chalcopyrite CuAlS2 (I-42d), Pb substituting for Al, 1 in 8
functional: r2SCAN meta-GGA
substitution energy: 3.3 eV

SrMgZn (#187), Zn-site Al (Al_Zn), 1 out of 12
functional: PET-MAD-S 1.6 (machine-learned potential)
substitution energy: 0.0 eV

Co4InSe8 (#119), Se-site Te (Te_Se) (3-fold site), 1 out of 16
functional: GGA-PBEsol
substitution energy: 0.2 eV

Cr2B (I4/mcm), Ga substituting for B, 1 in 8
functional: GGA-PBEsol
substitution energy: 3.4 eV

beta-tellurium trioxide, Te-site Ru (Ru_Te), 1 out of 8
functional: MACE-MPA-0 (machine-learned potential)
substitution energy: 1.4 eV

Y5SbSe4 (#12), Se-site P (P_Se) (site 2 of 2), 1 out of 20
functional: r2SCAN meta-GGA
substitution energy: -0.3 eV

Sc4NS (#12), S-site C (C_S), 1 out of 6
functional: DFT-LDA
remark: doubtful: it includes the strain energy of another functional's geometry
substitution energy: 2.8 eV

AlSi2O6 (#21), Al-site Ga (Ga_Al), 1 out of 4
functional: r2SCAN meta-GGA
substitution energy: 3.5 eV

Ta3B2 (P4/mbm), Au substituting for Ta (12-fold site), 1 in 18
functional: GAM
remark: doubtful: it includes the strain energy of another functional's geometry
substitution energy: 2.3 eV

Ga3PSb2 (#25), Sb-site Te (Te_Sb) (site 3 of 3), 1 out of 8
functional: DFT-LDA
remark: doubtful: it includes the strain energy of another functional's geometry
substitution energy: 0.1 eV

orthorhombic CaZrO3 (Pnma), Cd substituting for Zr, 1 in 8
functional: r2SCAN+D3(BJ)
remark: doubtful: it includes the strain energy of another functional's geometry
substitution energy: 11.1 eV

NbMo3 (#123), Nb-site Sn (Sn_Nb), 1 out of 8
functional: r2SCAN+SOC
remark: doubtful: it includes the strain energy of another functional's geometry
substitution energy: 1.5 eV